Si-site P near the boundary between SiO2 and polar-face 4H-SiC, 0.8 Å into the 4H-SiC from interface 1, the Si face, (0001), of 4H-SiC against SiO2 | TASK (remark: one site in one model; a metastable level in HSE06; the same calculation in HSE06 missed its lab check) | defect level (+1/0) above E_V of 4H-SiC: 2.93 eV | defect level (0/-1) above E_V of 4H-SiC: 2.24 eV